Compound; Symmetry; Functional; Remark; Result
Li3SrCaPN4; P21; an estimate of Ce³⁺'s light (r2SCAN+U ΔSCF and a learned potential's force constants); -; "estimated Stokes shift of Ce³⁺ 0.48 eV; estimated width of each of Ce³⁺'s two emission bands at 300 K 290 meV"
epsilon-Cu3Sb; Pmmn; DFT (r2SCAN); with most of the surface rearranged; "mean surface energy of the equilibrium shape 0.44 J/m²; share of the equilibrium shape on its main form of face 38 %; flatness of the equilibrium shape 1.32; elongation of the equilibrium shape 1.27; sphericity of the equilibrium shape 0.88; formation energy of a 5 nm particle 0.156 eV per atom"